Computed values

When Ba substituting for Rb in Cs3RbK2Bi2 in P3m1 (1 in 4) is calculated with r²SCAN, the cell parameter a is 6.359 angstrom, the c-axis lattice parameter is 12.03 angstrom, the average bond length at the dopant site (11 nearest neighbors) is 4.099 angstrom and the atomic volume change ΔΩ/Ω_0 is 0.123 %.
We ran PBEsol on a Pt_Ni center (next to 4 Mn and 8 Ni) in MnFe₂Pd₄Ni₅ in P4/mmm, No. 123 (doped with 10% platinum) and found that its cell parameter a is 3.699 angstrom, its c-axis lattice parameter is 10.94 angstrom, its average bond length at the dopant site (12 nearest neighbors) is 2.579 angstrom and its atomic volume change ΔΩ/Ω_0 is 1.733 %.
When alpha-mercury(II) sulfide is calculated with r²SCAN+rVV10, the cell parameter a is 4.161 angstrom and the c-axis lattice parameter is 9.534 angstrom. In the lab, HgS (P3221) shows a = 4.146, c = 9.497 Å (cinnabar).
When a Bi_Zn center in KLiZnO₂ in C2/m, No. 12 (1/6 substitution) is calculated with r²SCAN, the cell parameter a is 11.11 angstrom, the b-axis length is 3.371 angstrom, the c-axis lattice parameter is 8.345 angstrom, the average bond length at the dopant site (4 nearest neighbors) is 2.405 angstrom and the atomic volume change ΔΩ/Ω_0 is 7.430 %.